First-principles data

At the AM05 level, Co3NiCu2 (space group Amm2, #38) shows a density of electronic states g(E) within roughly 0.2 eV on either side of the Fermi level of 1.206 states/eV per atom, a spin polarization near the Fermi level of -70.65 % and a maximum local spin moment of 1.617 μ_B.